[r2SCAN] Au2C2Nb2Ta(0001) slab (R-3m, no. 166): ΔE_ads of undissociated H2O at the r²SCAN level = -0.28 eV
[r2SCAN] Ge4Hf2ScSe12V(110) slab (C2, no. 5): ΔE_ads of undissociated H2O at the r²SCAN level = -1.07 eV
[r2SCAN] CoRu3(0001) slab (P63/mmc, no. 194): ΔE_ads of undissociated H2O at the r²SCAN level = -0.48 eV
[r2SCAN] Rh3Pt2Ga2 (Ibam), (112) surface: ΔE_ads of undissociated H2O at the r²SCAN level = -0.69 eV